First-principles data

Formula	Symmetry	Theory	Result
monoclinic Ag3ZnGa7	#12	r²SCAN	⟨V_Bader⟩(Ag) 19.7 Å3; ⟨V_Bader⟩(Zn) 15.8 Å3; ⟨V_Bader⟩(Ga) 18.2 Å3
orthorhombic NiPd2	#71	r²SCAN	⟨V_Bader⟩(Ni) 11.0 Å3; ⟨V_Bader⟩(Pd) 15.0 Å3